Simulation summary

Within DFT (PBEsol), a single Mo adatom on one layer of pseudomorphic Pt on W(110) (remark: the same calculation in r2SCAN+rVV10 missed its lab check on metal adatoms; functionals disagree on its spin; the added element's arrangement is assumed) is found to have an adatom binding energy relative to the free atom (negative = bound) of -4.400 eV.
The reaction O-H* + MoCl5 → O-MoCl4* + HCl at a full inhibitor layer of acetylacetone (enol) (bound by Hacac + OH* → C5H7O2* + H2O; 2.8 per nm²), less one molecule per cell, on OH-covered Cu2O(100) (5.6 bridging OH per nm²), a model for native Cu oxide (1.43 nm² supercell, gas pressure 10 Pa) was studied in transition-state theory on rev-vdW-DF2//r2SCAN+rVV10 (remark: not checked against measurements; an unconfirmed saddle; with estimated vibrations), where its Arrhenius activation energy for reaction from the adsorbed state (400 °C) equals 0.90 eV, its log10 k_fwd (k_fwd in s⁻¹, adsorbed reactant) at 400 °C equals 6.5 and its log10 of the probability of reaction per gas-surface collision at 400 °C equals 0.0.
A Ti_Al center in beta-AlNi was studied in r2SCAN meta-GGA (remark: not checked against measurements), where its defect relaxation volume equals 3.4 Å3, its strain derivative of the formation energy under tensile biaxial strain in the (001) plane equals -27 meV/% and its strain coefficient of the formation energy for uniaxial stress along [100], tension positive equals -8 meV/%.
Within r2SCAN meta-GGA, a H_i center in Ti [P6_3/mmc] (most stable position, H coordination: 6 Ti) is found to have a lowest of the three local vibrational mode energies of H (host atoms fixed) of 114 meV, a ħω_2 of H in the frozen host (ω1 ≤ ω2 ≤ ω3) of 114 meV and a ħω_max of the three H modes (fixed host) of 125 meV.
Mn adatom on free-standing 1H-MoSe2 monolayer with a MoSe_3 vacancy cut from the upper face, one Mo removed with three of its Se neighbours was studied in RPBE on r2SCAN+rVV10 geometries (remark: not checked against measurements; the top is a crossing of two electronic states; assumes that the spin changes freely; leaving the opening costs more; this method shows no barrier at that structure), where its activation energy for passing through the sheet from above, starting from the landing site equals -0.03 eV and its permeation barrier through the sheet from the lower side, relative to the adsorption site where the atom lands equals -0.03 eV.
Within r2SCAN+rVV10//rev-vdW-DF2, CH2CCCHCHC* + O* → CHCCCHCHC* + OH* on Ir(211) (remark: the same calculation in rev-vdW-DF2 missed its lab check) is found to have an energy barrier measured from the isolated adsorbed reactants of 2.10 eV.
Within r2SCAN meta-GGA, Cl occupying an interfacial Si site in the coincidence-matched Si-terminated CoSi2(111)/β-Si3N4(0001) heterostructure (most stable solute position, Γ = 1/0.49 atoms/nm², 4:1 interface supercell, twisted by 0°, Si3N4 lattice strained -1.2% and -1.2%) (remark: an idealized interface, with no sites tried inside the Si3N4) is found to have a nearest Co neighbour distance from the Cl solute of 2.17 angstrom, a nearest Si neighbour distance from the Cl solute of 2.51 angstrom, a Bader charge of the Cl solute of -0.62 e and a site volume of the Cl solute from Voronoi tessellation of 14.9 Å3.
The reaction OH* + EtOH → OEt* + H2O (EtOH = ethanol) on amorphous MoO3, OH coverage 4.1 nm⁻² (native MoOx model) (1.46 nm² supercell, gas pressure 10 Pa) was studied in transition-state theory on r2SCAN+rVV10 (remark: this method missed its lab check on sticking probabilities; one patch of a glass that a learned potential made), where its log10 of the net turnover frequency in s⁻¹ at 150 °C, neglecting competing reactions equals 1.5, its log10 of the net turnover frequency in s⁻¹ at 250 °C, neglecting competing reactions equals 1.5, its log10 of the net turnover frequency in s⁻¹ at 350 °C, neglecting competing reactions equals 1.2 and its log10 of the net turnover frequency in s⁻¹ at 450 °C, neglecting competing reactions equals 1.0.
Within RPBE//rev-vdW-DF2, the reaction Mo(N(CH3)2)4* → Mo(N(CH3)2)3* + N(CH3)2* on Mo(110) precovered with 11.4 H per nm² (1.75 nm² surface supercell) is found to have a transition-state level on the energy profile, with the gas-phase reactant as zero of 0.87 eV and a ΔEa,app (covered − clean), with gas-phase reference states of 1.39 eV.
Within r2SCAN with spin–orbit coupling, delta-YH2 [Fm-3m] (r2SCAN structure) is found to have a Sharvin conductance per unit area through the (001) plane of 0.457 ×10¹⁵ S/m², a Sharvin conductance per unit area through the (110) plane of 0.493 ×10¹⁵ S/m² and a Sharvin conductance per unit area through the (111) plane of 0.524 ×10¹⁵ S/m².
Within scalar-relativistic Hartree-Fock, an isolated pair of neutral B and K atoms (lowest electronic state found, relative to the separate atoms) (remark: not checked against measurements) is found to have a pair interaction energy at an interatomic distance of 0.7 Å of 119.1 eV, a pair interaction energy at an interatomic distance of 0.8 Å of 75.76 eV, a pair interaction energy at an interatomic distance of 0.9 Å of 48.15 eV, a pair interaction energy at an interatomic distance of 1 Å of 31.15 eV, a pair interaction energy at an interatomic distance of 1.1 Å of 20.80 eV and a pair interaction energy at an interatomic distance of 1.2 Å of 14.46 eV.
Within HSE06 on r2SCAN geometries, hexagonal SiC (4H, P6₃mc) with 1.0×10²¹ P atoms/cm³ occupying 2.08% of the C positions (r2SCAN cell dimensions of the dopant-free crystal, periodic neutral dopants, h site 4-fold coordinated by Si, local point group 3m, spin-orbit effects excluded) (remark: this method missed its lab check; another form is close in energy, and other methods may prefer it) is found to have a computed bandgap shift upon doping, measured between the host-like band edges of -0.111 eV.
scission of surface-bound Rh(CH3)(CO)2 into surface-bound Rh(CO)2 and CH3 on Rh(111) was studied in RPBE//rev-vdW-DF2 (remark: this method puts whole depositions too far uphill), where its energy change of the surface reaction, each species adsorbed on its own equals 0.12 eV.
Within r2SCAN+rVV10 with HSE06 band edges, a Sn_Te center in t-Te (remark: an unsure finite-size correction; spin-orbit coupling matters here, and is left out; this method missed its lab check) is found to have a (-/2-) thermodynamic transition level above the valence band edge of 0.04 eV and a (-/2-) thermodynamic transition level below the conduction band edge of 0.57 eV.
Within r2SCAN + T-matrix and Boltzmann transport, Sr on Mg's site in MgO [Fm-3m] (neutral, 1e20 defects/cm³) (remark: this method missed its lab check) is found to have an average inverse phonon lifetime due to defects at 2 THz of 0.90 ns⁻¹, an average inverse phonon lifetime due to defects at 3 THz of 5.7 ns⁻¹, an average inverse phonon lifetime due to defects at 4 THz of 42 ns⁻¹, an average inverse phonon lifetime due to defects at 6 THz of 150 ns⁻¹, an average inverse phonon lifetime due to defects at 8 THz of 91 ns⁻¹ and an average inverse phonon lifetime due to defects at 12 THz of 180 ns⁻¹.
Within HSE06+D3(BJ)//r2SCAN+rVV10, a supported Sn_6 cluster on a single layer of WSe2 (lowest-energy geometry found, no chemical reaction with the support) (remark: the same calculation in r2SCAN+rVV10 missed its lab check) is found to have an average adatom–adatom binding energy per atom of the cluster, isolated-adatom reference (positive = attractive) of 1.67 eV, an E_bind per atom, free-atom reference (positive = stable) of 2.87 eV and an E_4 + E_2 − EN (adsorbed clusters, N the total number of atoms) of 2.44 eV.
A N_O center in monoclinic HfO2 (charge 0, spin 1/2, on the O site with 3 Hf at a mean 2.08 Å, about C1 symmetry, nucleus: Hf with 6 O at 2.05 to 2.27 Å and 1 N at 2.11 Å, 2.11 Å from the atom with the most spin) was studied in PBEsol on HSE06 geometries (remark: this charge is never the stable one), where its Voronoi atomic spin population ρ equals 0.007 electrons.
Within r2SCAN-D4//ωB97X-D3(BJ), gaseous BMe(NH2)2 (name: diamino(methyl)borane) (remark: this method's mean absolute error is over its lab check's limit) is found to have a vertical IP of 8.86 eV.
Within r2SCAN meta-GGA, an O atom (bonded to 1 In and 2 Ga; 3.36 Å from the defect) (the lower in coupling of 2 such) at an O vacancy (charge 0; the missing O was bonded to 1 In and 2 Ga; nearest metals Ga at 1.6 Å, Ga at 1.7 Å, In at 2.2 Å, In at 3.3 Å and Ga at 3.5 Å) in a-InGaO (In:Ga = 1:2) (remark: such values missed their lab check; a learned potential made the glass) is found to have a C_Q(¹⁷O) of -5.41 MHz and an EFG tensor asymmetry of 0.76.
Within a collision-limit estimate on PBE0-D3(BJ), the gas-phase reaction InMe2(NH2) → InMe2 + NH2 (remark: not checked against measurements) is found to have an upper bound on log10(k∞/s⁻¹) at 200 °C of -15.9, an upper bound on log10(k∞/s⁻¹) at 300 °C of -10.0 and an upper bound on log10(k∞/s⁻¹) at 400 °C of -5.8.
the conversion of Sc(CH3CH(CH2)CH3)Cl2 + H to ScCl2 + CH3CH(CH3)CH3 (all species adsorbed) on the Al/Sc termination of Al3Sc(111) was studied in harmonic transition-state theory on optB88-vdW//rev-vdW-DF2 (remark: the same calculation in rev-vdW-DF2 missed its lab check on barriers; the saddle is only one stage's, and another may be higher; DFT didn't follow the whole path), where its base-10 logarithm of the per-site forward rate constant in s⁻¹ at 200 °C and unit coverages equals 4.8, its base-10 logarithm of the per-site forward rate constant in s⁻¹ at 300 °C and unit coverages equals 6.2, its base-10 logarithm of the per-site forward rate constant in s⁻¹ at 400 °C and unit coverages equals 7.3 and its log10 of the reverse rate constant in s⁻¹ at 300 °C, per site at unit coverages equals 6.2.
Within LAK on r2SCAN geometries, an O atom (neighbours Zn at 2.04 Å (which has 5 O), In at 2.06 Å (4 O), In at 2.09 Å (6 O); 2.65 Å from the defect) at an O vacancy (charge +1; the missing O was bonded to 1 In, 1 Ga and 2 Zn; nearest metals Ga at 1.8 Å, In at 2.0 Å, Zn at 2.6 Å, Zn at 2.8 Å and Zn at 2.9 Å) in non-crystalline In–Ga–Zn oxide with [In]:[Ga]:[Zn] = 3:1:2 (remark: a learned potential made the glass; the structure isn't a minimum in HSE06; this form is never the stable one in HSE06) is found to have a site-projected s spin magnetisation (PAW sphere) of 0.008 electrons and a p-orbital spin population in the atom's PAW sphere of 0.110 electrons.
a free pair of neutral neon and lutetium atoms (lowest unrestricted SCF solution located) was studied in scalar-relativistic ωB97M-V (remark: unlike r2SCAN's), where its number of spin-up minus spin-down electrons with the atoms 0.7 Å apart equals 3 and its number of spin-up minus spin-down electrons with the atoms 0.8 Å apart equals 3.
Within PBEsol ΔSCF on r2SCAN+rVV10 geometries, a C atom (bonded to 4 Si of the surface) of reacted CF (split into C (on Si) and F (on Si)) on clean Si-Co-Si trilayer-terminated CoSi2(111) (areal coverage of 0.91 per square nanometer) (remark: not checked against measurements; other products may be lower) is found to have an EB(C 1s) + Φ(adsorbate-free surface) − EB(C 1s of C bonded to 4 H in gas-phase CH4) of -2.71 eV.